H-terminated Si(100)-(2×1) (initially one H per dimer atom) with 3.4 H atoms per nm² replaced by F, recoil ejection of F from the surface, F recoil perpendicular to and away from the surface, outermost site, 1 F–Si surface bond, cell area 1.18 nm², 0 K by r²SCAN (remark: Bader's method divides the host's own bonds unreliably) -> mean Bader charge ⟨q_Si⟩ of its bonding partners before the recoil 0.78 e